Calculated properties

Ga4P2AsSb (11-20) surface (R3m, No. 160), 10.0 Å film
functional: GGA-PBEsol
surface energy: 0.62 J/m2

ZrTiO4 (Pmma), (100) surface, 3.9 Å film
functional: r2SCAN+D3(BJ)
surface energy: 0.93 J/m2

tetragonal barium iron arsenide (101) surface (I4/mmm, No. 139), 3.8 Å film
functional: GGA-PBEsol
remark: doubtful: it includes the strain energy of another functional's geometry
surface energy: 1.22 J/m2

GaAlN2 (100) surface (Pmn2_1, No. 31), 9.4 Å film
functional: GGA-PBE
remark: doubtful: it includes the strain energy of another functional's geometry
surface energy: 2.03 J/m2